Simulation summary

[GGA-PBE] ordered NiGe₀.₅Si₀.₅(100) surface (Pmn2₁), 5.0 Å film: N(E) within ~0.2 eV of E_F = 0.450 states/eV per atom
[GGA-PBEsol] WMo3Se2Te6 (Pm), sheet, 2 layers: N(E) within ~0.2 eV of E_F = 0.294 states/eV per atom